Computed values

At the r2SCAN meta-GGA level, MgGaNO (space group Pca21) shows an E_form of -1.7 eV/atom.
At the LAK level, rhombohedral magnesium scandium hafnium oxide MgSc2HfO6 (space group R-3, No. 148) (remark: doubtful: it includes the strain energy of another functional's geometry) shows an E_form of -3.6 eV/atom.